Simulation summary

| Compound | Symmetry | System | Functional | Remark | Result |
|---|---|---|---|---|---|
| Gd2Co2BC3 | P1 | - | r2SCAN meta-GGA | doubtful | ΔEf -0.39 eV per atom |
| stannite Cu2ZnSnS4 | - | - | HSE06 hybrid DFT | - | calculated largest spacing between adjacent energy levels near the Fermi level 1.186 eV; calculated electronic gap between occupied and empty levels 1.186 eV |
| (100)-oriented Rb2CuAuCl6 surface | I4/mmm | 7.0 Å thick film | DFT-LDA | - | ionization potential 6.38 eV |
| In2SeS | P-6m2 | P substituting for Se, 12.5% P | rev-vdW-DF2 | - | unit cell dimension a 3.994 Å; unit-cell edge length c 16.38 Å; average nearest-neighbor distance at the 3-coordinate dopant site 2.511 Å; volume change per atom -0.328 % |
| (11-20)-oriented KTlAu2Te2 surface | P-3m1 | 9.3 Å thick film | r2SCAN meta-GGA | - | specific surface energy 0.24 J m-2 |
| (001)-oriented YHfSb surface | P4/nmm | 8.1 Å thick film | HSE12s | doubtful | DOS near EF (about ±0.2 eV) 0.504 states/eV per atom |
| Ba2Sr7 | P-3m1 | neutral Ba vacancy, 36-atom cell, Ba-rich | r2SCAN+rVV10 | doubtful: it includes the strain energy of another functional's geometry | E_f 1.01 eV |
| Ag2CdGeS4 | Pmn21 | Si substituting for Ge, 1 in 4 | DFT-LDA | doubtful: it includes the strain energy of another functional's geometry | energy of substitution -1.16 eV |